According to r²SCAN, an O atom (bonded to 4 In; 3.36 Å from the defect) at interstitial H (charge -1; as a hydroxyl; nearest metals In at 2.2 Å, In at 2.4 Å, In at 2.5 Å, In at 3.0 Å and In at 3.4 Å) in amorphous In2O3 (remark: not checked against measurements; a learned potential made the glass; it may ionize in a larger cell; metals trap two of the electrons, and in HSE06 such forms are almost never as stable as charge +1; without the cell's charged background, about 0.2 eV higher per unit of positive charge; with the core hole its sign may differ) has an initial-state O 1s core-level shift (CLS) from the mean O binding energy in the defect-free film of -0.11 eV and an O 1s binding energy shift without final-state effects, relative to the same atom in the absence of the defect of 0.10 eV.

According to r²SCAN, an O atom (bonded to 3 In and 1 Zn; 3.72 Å from the defect) at interstitial H (charge +1; as a hydroxyl; nearest metals Ga at 2.4 Å, In at 2.6 Å, In at 2.7 Å, In at 2.8 Å and In at 3.1 Å) in amorphous In-Ga-Zn-O (In:Ga:Zn = 2:1:3) (remark: not checked against measurements; a learned potential made the glass; without the cell's charged background, about 0.2 eV higher per unit of positive charge; with the core hole its sign may differ) has an initial-state O 1s core-level shift (CLS) from the mean O binding energy in the defect-free film of 0.33 eV and an O 1s binding energy shift without final-state effects, relative to the same atom in the absence of the defect of 0.06 eV.

At the r²SCAN level, an O vacancy (charge +2) in amorphous GaZnO_x (Ga/Zn = 1/1) (remark: not checked against measurements; a learned potential made the glass; without the cell's charged background, about 0.2 eV higher per unit of positive charge; with the core hole its sign may differ; some sites include a lasting rearrangement of the glass) shows a defect-induced change in the average initial-state 1s binding energy of the same oxygen atoms within 4 Å of the defect (mean across 8 sites) of 0.27 eV, a lowest of 8 per-site averages of the initial-state O 1s XPS binding energy shift for oxygen within 4 Å of the defect, with respect to the same atoms in its absence of 0.09 eV and an initial-state O 1s BE shift (avg. over O within 4 Å of the defect vs. same atoms without it, max. of 8 sites) of 0.57 eV.

At the r²SCAN level, an O atom (bonded to 2 In, 1 Ga and 1 Zn; 2.55 Å from the defect) at an O vacancy (charge +2; the missing O was bonded to 1 In, 1 Ga and 1 Zn; nearest metals Zn at 2.0 Å, In at 2.3 Å, Ga at 2.9 Å, Zn at 3.2 Å and Ga at 3.3 Å) in amorphous InGaZnO4 of low density (4.75 g/cm³) (remark: not checked against measurements; a learned potential made the glass; without the cell's charged background, about 0.2 eV higher per unit of positive charge; with the core hole its sign may differ) shows an initial-state O 1s core-level shift (CLS) from the mean O binding energy in the defect-free film of 0.58 eV and an O 1s binding energy shift without final-state effects, relative to the same atom in the absence of the defect of 0.44 eV.